Simulation summary

the gas-phase ion-pair formation e⁻ + SiH3(OPh) → SiH3⁺ + OPh⁻ + e⁻ | PBE0-D3(BJ)//ωB97X-D3(BJ) (remark: not checked against measurements) | 0 K thermochemical limit for the reaction 9.77 eV
Cl atom elimination from AsClBr2 upon gas-phase electron capture to leave the AsBr2⁻ anion | ωB97M-V//ωB97X-D3(BJ) (remark: not checked against measurements; a ground state's spin is unsure) | 0 K thermochemical limit for the reaction 1.18 eV
contact between (111)-oriented fcc Ir and (110)-oriented CsCl-type RhAl, listed from the bottom up, matched at 15:8 surface cells, strained by up to 1.6%, close-packed rows parallel | RPBE (remark: the same calculation in r2SCAN missed its lab check; an idealized interface) | W$_{ad}$ of the Ir/RhAl interface with Ir below 3.32 J/m²
methylated amorphous SiO2 (a model of SiOCH), with 2.8 Si-CH3 and 1.4 OH per nm², reaction [C2H3O2]* + MoCl5 → Cl* + [C2H3O2]MoCl4 at a full inhibitor layer of acetic acid (bound by AcOH + OH* → C2H3O2* + H2O; 0.7 per nm²), 1.45 nm² cell, gas at 10 Pa | transition-state theory on rev-vdW-DF2//r2SCAN+rVV10 (remark: not checked against measurements; from a constrained structure, not a true saddle; one patch of a glass that a learned potential made; the slab may have a lower form; with estimated vibrations) | lg(r$_{net}$ / s⁻¹) per site, competing pathways excluded, T = 250 °C -8.0 | lg(r$_{net}$ / s⁻¹) per site, competing pathways excluded, T = 400 °C -6.5 | lg(r$_{net}$ / s⁻¹) per site, competing pathways excluded, T = 550 °C -5.4
Σ3 (10-10) twin boundary in corundum Al2O3 | r2SCAN | shortest Al–Al interatomic distance 2.64 angstrom | minimum Al–O interatomic distance 1.77 angstrom | shortest O–O interatomic distance 2.49 angstrom
hexagonal molybdenum phosphide, r2SCAN structure | r2SCAN + Boltzmann transport with a constant mean free path (remark: not checked against measurements) | orbital MR (B ⊥ I, Bλ = 100 T nm, three-axis average) 0.17 % | orbital MR (B ⊥ I, Bλ = 1000 T nm, three-axis average) 7.8 % | orbital contribution to the longitudinal magnetoresistance at Bλ = 100 T nm, averaged over x, y and z 0.050 % | orbital contribution to the longitudinal magnetoresistance at Bλ = 1000 T nm, averaged over x, y and z 3.0 %
Pbcn Hf$_{0.5}$Zr$_{0.5}$O$_2$ (100) slab in vacuum (6 cation layers), indexed on a 4.9 × 5.7 × 5.2 Å cell, Hf and Zr in alternate planes, at +3% biaxial strain, bare | r2SCAN+rVV10 (remark: not checked against measurements) | interlayer separation Δz between cation planes 1 and 2 (plane 1 at the surface, two-face average) 2.379 angstrom | interlayer separation Δz between cation planes 2 and 3 (plane 1 at the surface, two-face average) 2.389 angstrom | interlayer separation Δz between cation planes 3 and 4 (plane 1 at the surface, two-face average) 2.389 angstrom
magnesium oxide (Fm$\bar{3}$m, No. 225), P$_{\mathrm{O}}$, net spin 2 μB at charge +1 and 1 μB at charge 0 | HISS (remark: such values missed their lab check) | E$_{rel}$ (q = +1, from the q = 0 geometry) 1.12 eV | S (q = +1, from the q = 0 geometry) 19 | effective phonon energy ħΩ in charge state +1, along the +1/0 configuration coordinate 51 meV | E$_{rel}$ (q = 0, from the q = +1 geometry) 1.17 eV | S (q = 0, from the q = +1 geometry) 19 | effective phonon energy ħΩ in charge state 0, along the +1/0 configuration coordinate 52 meV
*CH$_3$CH(CH)NC(CH$_3$)NCH(CH$_2$)CH$_3$ → *CH$_3$CH(CH)NC(CH$_3$)NCH(CH)CH$_3$ + *H over Co(0001) | r2SCAN+rVV10//rev-vdW-DF2 (remark: not checked against measurements; its magnetic state may differ from rev-vdW-DF2's) | ΔE$_r$ (each adsorbed species calculated separately) -0.40 eV
gas-phase dissociative ionization e⁻ + SiF3(StBu) → SiF3⁺ + StBu + 2 e⁻ | PBE0-D3(BJ)//ωB97X-D3(BJ) (remark: not checked against measurements) | 0 K thermochemical limit for the reaction 13.19 eV
Gd in place of Zr at the 180° domain wall on (100) in polar orthorhombic (Pca21) ZrO2, with the tetragonal pattern reversed and the polar layers in register, charge -1, defect at (0, 0, 0) of the non-polar parent's cell, one defect per 51 Å² of wall, wall moving with oxygen crossing the cation plane | PBEsol on r2SCAN+rVV10 geometries (remark: not checked against measurements) | clean-wall barrier for an equal wall area 0.086 eV
C in the Σ5 (001) twist grain boundary of BCC Mo, one solute atom per 0.99 nm² | PBEsol (remark: the same calculation in r2SCAN missed its lab check) | E$_{seg}$,min (from a bulk Mo interstitial site, negative if bound) -2.89 eV
amorphous form of InGaZnO$_4$, Ga atom (bonded to 5 O; to 4 O without the defect; 3.60 Å from the defect) at interstitial H (charge -1; as a hydroxyl; nearest metals Zn at 2.4 Å, Zn at 2.5 Å, In at 2.6 Å, Zn at 3.0 Å and Ga at 3.4 Å) | LAK on r2SCAN geometries (remark: such values missed their lab check; a learned potential made the glass; metals trap two of the electrons, and in HSE06 such forms are almost never as stable as charge +1; the sign means little, as η is near 1) | C_Q (e²qQ/h) of ⁷¹Ga -11.4 MHz
interstitial hydrogen near the interface between amorphous Al$_2$O$_3$ and the underlying amorphous In$_3$GaZn$_2$O$_8$, 2.5 Å into the amorphous In3GaZn2O8 from interface 1, bonded to 1 O at charge +1, bonded to 1 O at charge -1 | r2SCAN (remark: one site in one model; shallow levels aren't counted) | stable charge q between the valence and conduction band edges of a-In$_3$GaZn$_2$O$_8$ 1 e
diamond-cubic germanium, O$_{\mathrm{Ge}}$, at the measured lattice, charge 0 | r2SCAN | Ge Bader charge (mean of 2 atoms, 1.9 Å from defect centre) 0.57 e | Ge Bader charge (mean of 2 atoms, 2.9 Å from defect centre) 0.10 e | Ge Bader charge (mean of 4 atoms, 3.4 Å from defect centre) -0.02 e | Ge Bader charge (mean of 6 atoms, 3.9 Å from defect centre) 0.01 e | Bader charge on a single Ge atom at 4.4 Å from the defect centre 0.00 e | Ge Bader charge (mean of 2 atoms, 4.7 Å from defect centre) -0.02 e
H$_2$SO$_4$-assisted Si-O hydrolysis step in aqueous etching of SiO$_2$ (modeled by the SiF$_3$-OSiH$_3$ cluster), 3 further explicit waters, etchant at 1 mol/L, its parts already together, associative path | r2SCAN-D4/SMD//B3LYP-D4 (remark: this method missed its lab check) | ΔG‡(25 °C, largest rise from reactants or any earlier minimum) 46.5 kJ/mol | log10 of the reaction rate per bond in 1/s from the Eyring equation at 25 °C with the preassociated etchant complex at 1 M 4.6
bare C54-TiSi2(001), surface Ti atom (bonded to 7 Si, and to Cl of the adsorbate; 0.1 Å above the adsorbate-free surface's top heavy atom) beside reacted HCl (split into Cl (on Ti) and H (on Si and Ti)), coverage 0.64 per nm² | r2SCAN ΔSCF on r2SCAN+rVV10 geometries (remark: its lab check passed, but had no case like this; the thin slab distorts; the surface is metastable, as it has a lower form; includes a rearrangement of the slab; its calibration, in a metal, may not carry over; other products may be lower) | Ti 2p3/2 binding energy (referenced to the Fermi level, calibrated to one measured line) 454.05 eV
reaction of HF with Si(NH$_2$)$_3$–NHCH$_3$ (model compound for SiCN) that cleaves the Si–N linkage in aqueous solution, 3 further explicit waters, etchant at 1 mol/L, associative path | ωB97M-V/SMD//B3LYP-D4 (remark: this method missed its lab check; ωB97M-V's Si-N barriers are far below those from measured etch rates) | ΔG‡ component at 25 °C from the electronic energy in vacuum -24.3 kJ/mol | continuum solvation term of the activation Gibbs energy ΔG‡ at 25 °C 55.2 kJ/mol | zero-point energy contribution to the Gibbs free energy of activation at 25 °C -6.9 kJ/mol | finite-temperature enthalpy correction to the Gibbs free energy barrier (without ZPVE) at 25 °C 0.2 kJ/mol | -TΔS term in the Gibbs free energy barrier at 25 °C -1.3 kJ/mol
electron-induced fragmentation of a free Pt(OAc)$_2$ molecule into Pt(OAc) + OAc⁺ + 2e⁻ with the ion in a rearranged structure | ωB97M-V//ωB97X-D3(BJ) (remark: not checked against measurements) | 0 K thermochemical limit for the reaction 12.36 eV
nitrogen-on-oxygen substitutional defect in amorphous indium-gallium-zinc oxide (In:Ga:Zn molar ratio of 1:1:2), at an O site originally bonded to Zn at 1.98 Å, In at 2.11 Å, Zn at 2.13 Å, In at 2.21 Å, Fermi level at the conduction band minimum, against ½N2 and ½O2 | HSE06 (remark: a learned potential made the glass; not checked against measurements, and a related check on crystals missed; a single hole may be bound too weakly; one site in one model) | defect formation energy, q = 0 4.74 eV
O vacancy with 2 added H atoms near the amorphous HfO$_2$/amorphous InGa$_3$Zn$_2$O$_8$ interface, 0.1 Å into the amorphous HfO2 from interface 2 | HSE06 (remark: one site in one model; the passivant doesn't stay bonded at the defect) | total spin magnetization in charge state +4 0.00 Bohr magnetons
Pbcn HfO$_2$ (111) slab in vacuum (5 cation layers), indexed on a 4.9 × 5.7 × 5.2 Å cell, at -3% biaxial strain, bare | PBEsol on r2SCAN+rVV10 geometries (remark: not checked against measurements; the film left that phase as it relaxed, and what it became depends on the search) | (E$_{slab}$ − N·E$_{bulk}$)/(2A), with E$_{bulk}$ at the same strain as the slab 1.022 J/m² | total energy referenced to the zero-strain bulk monoclinic phase (space group P21/c) 484.1 meV per cation | magnitude of the vacuum-level step across the film 0.00 eV
Sn–O bond cleavage in Sn(CH$_3$)(OH)$_2$-OSn(OH)$_2$CH$_3$ (tin-oxo photoresist cluster model) by H$_2$SO$_4$ in aqueous solution, 3 further explicit waters, etchant at 1 mol/L, its parts already together, a path on which the metal first binds the new group | PBE0-D3(BJ)/SMD//B3LYP-D4 (remark: this method missed its lab check; the metal has fewer neighbors than in many solids, so may react far more easily than its film; the metal may hold too few waters; ωB97M-V's barriers on metals are below measured ones; forms with a further bridge, which can be much lower, were left out) | ΔG‡(25 °C, largest rise from reactants or any earlier minimum) 25.1 kJ/mol | log10 of the reaction rate per bond in 1/s from the Eyring equation at 25 °C with the preassociated etchant complex at 1 M 8.4
molybdenum monocarbide (P$\bar{6}$m2, No. 187), solute Ru atoms, rich limits set by the pure elements or spontaneous vacancies, ignoring other compounds | r2SCAN (remark: this method missed its lab check; may not be converged with the cell's size; this route is in doubt) | equilibrium activation energy for diffusion by the C vacancy mechanism, relative to its most stable site (Mo-rich limit) 8.98 eV | Q (V_C mechanism, equilibrium, C-rich, from the most stable site) 10.26 eV